Q: What does r2SCAN+rVV10 give for wurtzite ZnO with Na on 25% of the cation sites and In on 25% of the cation sites (stress-free, one quasi-random Zn24Na12In12O48 cell, single domain) (remark: not checked against measurements)?
A: The elastic stiffness coefficient c11 (Voigt notation) is 135 GPa, the elastic stiffness coefficient c12 (Voigt notation) is 94 GPa, the elastic stiffness coefficient c13 (Voigt notation) is 87 GPa, the elastic stiffness coefficient c33 (Voigt notation) is 88 GPa and the elastic stiffness coefficient c44 (Voigt notation) is 35 GPa.

Task: estimate the ωB97X-D3(BJ) result for the transition state of the gas-phase protolysis V(N(CH3)2)4 + N2H4 → V(N(CH3)2)3(NH2NH) + HN(CH3)2 (S = 1/2 pathway).
Answer: interatomic distance R(V-N) of the cleaving bond 2.12 Å, MBO of the breaking V–N bond 0.55, interatomic distance R(H-N) of the cleaving bond 1.36 Å, MBO of the breaking H–N bond 0.39, distance between the V and N atoms of the bond being made 2.20 Å and Mayer bond index for the forming V-N bond 0.63

Task: estimate the r2SCAN+rVV10 result for a single gold adatom on iridium (111) subjected to 3% in-plane biaxial compression (remark: this method missed its lab check on metal adatoms).
Answer: adsorption energy relative to the free atom (negative = bound) -3.307 eV

Task: estimate the r2SCAN+rVV10 result for a shorted capacitor of wurtzite Al0.67Sc0.33N (0001) between Ru-ended RuAl(001) electrodes (8 cation planes thick, ordered alloy with zigzag chains of the rarer cation, CsCl-type RuAl strained to fit the film, abrupt single-domain model, polarized from bottom to top, with one N moved from the film's outermost layer into the electrode at the top interface, one per 83 Å², neutral cell, planes counted from the interface that the polarization points away from) (remark: not checked against measurements; the electrode is strained by up to 5.5%).
Answer: N(E$_{F}$) in cation plane 1 0.040 per eV per cation, N(E$_{F}$) in cation plane 2 0.0048 per eV per cation, N(E$_{F}$) in cation plane 3 0.00051 per eV per cation, N(E$_{F}$) in cation plane 4 0.00012 per eV per cation, N(E$_{F}$) in cation plane 5 0.00022 per eV per cation and N(E$_{F}$) in cation plane 6 0.0012 per eV per cation

Task: estimate the rev-vdW-DF2 result for SiH$_{2}$Cl on δ-Ni$_{2}$Si(100) in the b < a < c setting, Ni-terminated, precovered with CO (5.7 nm⁻²) (simulation cell of 1.05 nm² in the surface plane) (remark: this method missed its lab check on clean surfaces; the layer rearranges into a higher form than its reference, and a lower one may exist).
Answer: E$_{form}$ (ref. SiH$_{4}$(g), HCl(g), H$_{2}$(g)) -1.98 eV and adsorption energy penalty vs. the clean surface (positive = weaker binding) 0.72 eV

Task: estimate the ωB97M-V/C-PCM//B3LYP-D4 result for cleavage of Si-O in Si(CF$_{3}$)(OH)$_{2}$-OSiH$_{3}$(aq) under acid hydrolysis by H$_{3}$O⁺, cluster model of a low-k dielectric film or silane monolayer (with 3 extra explicit water molecules and 1 M etchant, via an associative route) (remark: this method missed its lab check; the change with temperature is unreliable; probably too high, as the hydronium must stay beside the bond).
Answer: log10 of the per-bond transition state theory rate in s⁻¹ at 80 °C in 1 M etchant -2.2 and log10 of the per-bond transition state theory rate in s⁻¹ at 160 °C in 1 M etchant -1.5

Q: What does DFT (LDA) give for layered hexagonal AlN alloyed with Be and Si (8.33% and 8.33% of the cation sublattice, respectively), flat layers imposed (zero external stress, random alloy modelled by one Al$_{40}$Be$_{4}$Si$_{4}$N$_{48}$ SQS) (remark: not checked against measurements)?
A: The ΔE vs. wurtzite (B4) is 204.5 meV per formula unit.

Task: estimate the RPBE ΔSCF on r2SCAN+rVV10 geometries result for an O atom (bonded to C, and to 3 Mo of the surface) of intact adsorbed Ru(acac)3 on clean Mo(110) (adsorbed at an areal density of 0.65/nm²) (remark: not checked against measurements; partly dissociated, with a bond stretched by over 18%; at best metastable, as a reacted form is lower).
Answer: E$_{B}$(O 1s) + Φ(adsorbate-free surface) − E$_{B}$(O 1s of O bonded to 2 H in gas-phase H$_{2}$O) -3.39 eV

Task: estimate the rev-vdW-DF2 result for the band of the rock of CH3 bonded to Al (the higher in wavenumber of 2 such; 2 modes per cell) at the reacting site after the step O-H* + AlMe3 → O-AlMe2* + CH4 on amorphous InGaZnO4 with 6.9 OH per nm² (1.2 nm² cell) (remark: such values missed their lab check in r2SCAN+rVV10; one small patch, and a learned potential made the glass; the product may have lower forms).
Answer: ω$_{harm}$ (intensity-weighted mean) 684 1/cm

Task: estimate the DFT (r2SCAN) result for interstitial hydrogen near the GeO$_{2}$/Ge(111) heterointerface (on the a-GeO$_{2}$ side, 1.5 Å from interface 1, bonds to O: 1 at charge +1, 1 at charge -1) (remark: one site in one model; shallow levels aren't counted).
Answer: stable defect charge state q from VBM to CBM of Ge 1 e

Q: What does DFT (r2SCAN) give for an extra Rh atom in borosilicate glass with four B to 15 Si (ensemble mean over amorphous models, lowest-energy site in each) (remark: not checked against measurements; the glass is a bond-switching model; inside a band)?
A: The (2+/3+) level relative to the valence band maximum is -1.40 eV.

Q: What does HSE06//r2SCAN+rVV10 give for H-terminated Ge(100)-(2×1), one H per dimer atom, after substituting Cl for 0.8 H per nm² (lateral cell area of 1.28 nm²) (remark: r2SCAN+rVV10 missed its lab check on level shifts)?
A: The HOMO level of the slab's upper half relative to vacuum is -5.41 eV and the vacuum-referenced CBM projected on the upper half of the slab is -3.65 eV.

Q: What does DD-PBE0 on HSE06 geometries give for Be on B's site next to Be on B's site in h-BN (P63/mmc) (at the measured lattice, charge -1, spin 1/2, about C2 symmetry, nucleus: B with 3 N at 1.41 to 1.44 Å, 1.41 Å from the atom with the most spin)?
A: The ¹¹B Fermi contact term A$_{iso}$ is -24.2 MHz, the ¹¹B anisotropic hyperfine constant b (A∥ = a + 2b) is 3.39 MHz, the nuclear quadrupole coupling constant of ¹¹B is 3.91 MHz and the net unpaired spin inside the atomic Voronoi polyhedron is 0.007 electrons.

Task: estimate the HISS result for the C interstitial near the Al$_{2}$O$_{3}$/4H-SiC(0001) interface (0.5 Å from interface 2 on the amorphous Al$_{2}$O$_{3}$ side, C face (000$\bar{1}$) of 4H-SiC, q = +2: 1 C + 3 Si bonds, q = -4: 2 Al + 1 C + 1 Si bonds) (remark: one site in one model; includes a wider rearrangement of the stack; involves a charge that breaks a bond of the interface's own; not converged with the cell's size; the same calculation in HSE06 missed its lab check).
Answer: position of the 0/-2 charge transition level relative to the valence-band maximum of 4H-SiC 1.84 eV

Q: What does r2SCAN on r2SCAN+rVV10 geometries give for a Hf atom (bonded to 4 Cl, and to 2 S and Zn of the surface) of intact adsorbed HfCl4 on bare zinc-blende ZnS(110) (adsorbed at an areal density of 0.82/nm²) (remark: less sure, as electrons probably drifted into a level that the hole pulls down)?
A: The QTAIM charge of Hf in the presence of the core hole, including the hole's charge is 2.30 e and the Bader electron gain ΔN of the adsorbate in response to core ionization (overestimates the transferred charge) is 0.38.

Task: estimate the r2SCAN on r2SCAN+rVV10 geometries result for a C atom (in C2H6Al; bonded to 3 H and Al, and to Rh of the surface) of the adsorbed product of the step AlMe3 → AlMe2* + Me* on bare Rh(111) (coverage 1.01 per nm²) (remark: the product may have lower forms).
Answer: net Bader charge of the carbon atom in the ground state -0.43 e, QTAIM charge of C in the presence of the core hole, including the hole's charge -1.24 e and Bader electron gain ΔN of the adsorbate in response to core ionization (overestimates the transferred charge) 0.68

Q: What does r2SCAN+rVV10 + spin-orbit coupling give for free-standing 1T-SnSe$_{2}$ monolayer with Si at the Se site (remark: one charge is never the lowest in HSE06 (negative U); such values missed their lab check)?
A: The (2−/1−) level relative to the valence band maximum is 1.77 eV, the (2−/1−) level's depth below the conduction band minimum is -0.70 eV and the vacuum-aligned ε(-1/-2) is -4.52 eV.

Q: What does r2SCAN ΔSCF give for a pair made of Sc replacing Ga and Be replacing Ga (ScGa–BeGa) in wurtzite GaN (P6$_{3}$mc, hexagonal) (charge -1, atom: Sc with 4 N at 2.04 to 2.11 Å, part of the defect) (remark: such values missed their lab check, which had only other elements)?
A: The ΔE$_{B}$(Sc 2p) relative to Sc_Ga (q = 0) is -0.44 eV, the initial-state Sc 2p binding-energy shift with respect to the Sc_Ga defect with charge 0 is -0.42 eV and the final-state relaxation contribution to the Sc 2p BE shift (reference: Sc on the Ga sublattice at charge 0) is -0.02 eV.

Task: estimate the hybrid DFT (HSE06) result for a pair made of an O substitutional and a B substitutional (OC–BC) in cubic diamond (C) (charge -2, spin 1/2, about C1 symmetry, nucleus: O with 1 C at 1.34 Å and 1 B at 1.44 Å, part of the defect, 1.99 Å from the atom with the most spin).
Answer: p-projected spin magnetization within the atom's PAW sphere 0.097 electrons

Q: What does rev-vdW-DF2 give for SiH$_{4}$ adsorbed on Si-terminated PtSi(011) (axes b < a < c) precovered with 15.8 Si per nm² (simulation cell of 1.58 nm² in the surface plane) (remark: this method missed its lab check on clean surfaces; the search may have missed a lower arrangement of the layer)?
A: The energy of adsorption (negative = exothermic) is -0.26 eV and the adsorption energy penalty vs. the clean surface (positive = weaker binding) is -0.04 eV.

Q: What does r2SCAN+rVV10 give for zinc blende GaN with Mg on 4.17% of the cation sites and Ta on 2.08% of the cation sites (stress-free, one quasi-random Ga45Mg2TaN48 cell) (remark: not checked against measurements)?
A: The ΔE vs. wurtzite (B4) is 25.4 meV per formula unit.

Task: estimate the r2SCAN+rVV10 result for Mn dopant on the Al sublattice at the (11$\bar{2}$0)-plane 180° domain wall in wurtzite AlN (armchair inversion domain boundary, defect charge state -1, one defect per 107 Å² of wall area, wall kept planar as it moves) (remark: not checked against measurements).
Answer: clean-wall barrier for an equal wall area 2.042 eV

Task: estimate the HSE06 on r2SCAN geometries result for Mn-substituted 4H-SiC (P63mc, dopant concentration 7.6×10²⁰ cm⁻³, 1.56% of Si positions) (neutral dopants periodically arranged on quasi-cubic sites (4 C neighbors, symmetry 3m), undoped lattice constants from r2SCAN, SOC omitted) (remark: not checked against measurements; another form is close in energy, and other methods may prefer it).
Answer: theoretical average energy of the second-lowest in-gap majority-spin Mn d state, referenced to the valence band maximum 1.48 eV, theoretical bottom of the second-lowest majority-spin Mn d level in the gap (above the valence band edge) 1.45 eV, theoretical top of the second-lowest majority-spin Mn d level in the gap (above the valence band edge) 1.52 eV, filling of the second-lowest majority-spin Mn d level in the gap 20 % and share on Mn of the second-lowest majority-spin Mn d level in the gap 36 %

Q: What does PBE0-D3(BJ)//ωB97X-D3(BJ) give for the gas-phase dissociative electron attachment e⁻ + Sc(vinyl)3 → Sc(vinyl)2⁻ (rearranged) + C2H3 (remark: not checked against measurements)?
A: The thermodynamic energy threshold E$_{thr}$ at 0 K is 2.95 eV.

Task: estimate the rev-vdW-DF2 result for the band of the antisymmetric Si-O stretch of O bonded to two Si (one mode per cell) at the reacting site after the step O-SiMe3* + SiH2Cl2 → O-SiH2Cl* + SiMe3Cl (earlier: SiMe3(NMe2) binds at O-H and loses NMe2 as HNMe2) on α-cristobalite SiO$_{2}$(101) with a single-silanol density of 4.9 nm⁻² (lateral cell size 1.6 nm²) (remark: such values missed their lab check in r2SCAN+rVV10; the product may have lower forms).
Answer: harmonic vibrational wavenumber ν̃ 1125 1/cm

Task: estimate the DFT (r2SCAN) result for an O atom (neighbours Ga at 1.91 Å (which has 4 O), In at 2.15 Å (4 O), In at 2.15 Å (6 O), Zn at 2.18 Å (5 O); 3.19 Å from the defect) at an O vacancy with one H 3.1 Å away (charge 0; as H on metal; the missing O was bonded to 2 In and 2 Ga; the metals nearest to the vacant site are Zn at 2.2 Å, In at 2.2 Å, In at 2.3 Å, In at 2.5 Å and Ga at 3.6 Å) in a-InGaZnO (In:Ga:Zn = 3:2:1) (remark: a learned potential made the glass; it may ionize in a larger cell; this form is never the stable one in HSE06).
Answer: local s spin magnetization inside the PAW sphere 0.007 electrons and p-projected spin density integrated over the atomic PAW sphere 0.034 electrons

Task: estimate the DFT (PBEsol) result for a single Pt adatom on 0.25 ML I/Pt(111) (remark: the adatom is metastable, as it's lower once it enters or rearranges the surface; the added element's arrangement is assumed).
Answer: adatom–I bond length (shortest) at the most stable site 2.58 Å, adatom height at the lowest-energy site, relative to the outermost atom of the clean surface -0.18 Å, Bader charge in the most favourable adsorption site -0.11 e and absolute Hirshfeld spin moment of the adatom at its most stable site 0.00 Bohr magnetons

Q: What does r2SCAN with semicore states give for an O atom (bonded to 1 Ga and 2 Zn at 1.85 to 1.92 Å) (the higher in coupling of 2 such) in a-InGaZnO (In:Ga:Zn = 1:3:6) (undefected host, quenched structure no. 6) (remark: such values missed their lab check; a learned potential made the glass)?
A: The nuclear quadrupole coupling constant C_Q of ¹⁷O is 5.52 MHz.

Q: What does DFT (r2SCAN) give for substitutional Ta on Cu sites at the (112)[1$\bar{1}$0] symmetric tilt grain boundary of θ-phase CuAl$_{2}$ (substitutional at the most open Cu site, one solute per 0.83 nm²) (remark: not checked against measurements)?
A: The segregation energy from substitutional solution in the CuAl$_{2}$ bulk (negative when the solute is bound) is -1.33 eV.

Task: estimate the DFT (r2SCAN) result for an O atom (bonded to 1 In and 3 Ga; to 3 Ga without the defect; 3.43 Å from the defect) at interstitial H (charge +1; as a hydroxyl; nearest metals Zn at 2.5 Å, Ga at 2.6 Å, In at 2.6 Å, Ga at 2.8 Å and Ga at 2.8 Å) in a-InGaZnO (In:Ga:Zn = 1:4:1) (remark: such values missed their lab check; a learned potential made the glass; includes a lasting rearrangement of the glass).
Answer: nuclear quadrupole coupling constant C_Q of ¹⁷O 3.38 MHz and EFG asymmetry parameter η 0.41

Task: estimate the optB88-vdW//rev-vdW-DF2 result for the reaction MoCl5(g) + 13 SiHCl3(g) → MoSi2(s) + 11 SiCl4(g) + 13/2 H2(g) (remark: this method missed its lab check, putting depositions too far uphill).
Answer: electronic energy of reaction -3.74 eV, ΔG at 200 °C with each gas at 1 bar -4.63 eV, ΔG at 300 °C with each gas at 1 bar -4.76 eV and ΔG at 400 °C with each gas at 1 bar -4.90 eV

Q: What does r2SCAN+rVV10 give for the reaction As-Se + HF → As-F + H-Se of one molecule with one As-Se bond in As$_{2}$Se$_{3}$ with an amorphous structure (reactant geometry with the molecule by one typical bond, r(As–Se) = 2.4 Å, θ(As–Se–As) = 106°, CN(attacked As) = 3 Se, CN(leaving Se) = 2 As) (remark: a learned potential made the glass)?
A: The attacked-As Bader charge is 0.58 e, the net atomic charge of the leaving Se from Bader analysis is -0.42 e, the Bader charge on the F atom of the molecule is -0.80 e and the Bader effective charge of the H atom that undergoes transfer is 0.70 e.